Computed values

* monoclinic BiSbV2O8 (P2), (100) plane strained biaxially by +4.5%, remaining dimensions unchanged: HSE06 computed energy band gap 3.68 eV
* Nb7Ir (I4/mmm): HSE06 computed energy band gap 0.00 eV
* tetragonal SrRuGa3 (I4mm): OFR2 computed energy band gap 0.00 eV
* tetragonal Sc2RuIn (P4/mmm), P = 1 GPa: HSE03 computed energy band gap 0.00 eV